Computed values

crystal	system	functional	remark	net s spin on the atom (in its PAW sphere) [electrons]
amorphous InGaZnO4 of low density (5.24 g/cm³)	H atom (neighbours Ga at 1.55 Å (which has 3 O); nearest O at 2.69 and 2.71 Å) at an O vacancy holding one H (charge 0; as H on metal; the missing O was bonded to 2 In and 1 Ga; nearest metals Ga at 2.0 Å, In at 2.3 Å, In at 2.9 Å, Ga at 3.0 Å and In at 3.5 Å)	DFT (r2SCAN)	a learned potential made the glass; it may ionize in a larger cell; this form is never the stable one in HSE06	0.002